{"compound": "Ni12CoFeMn2", "space_group": "I4/mmm", "method": "LDA (VWN)", "remark": "doubtful: it includes the strain energy of another functional's geometry", "ΔH_mix relative to MnCoNi6 (P4/mmm) and MnFeNi6 (P4/mmm) [meV per atom]": 2.452}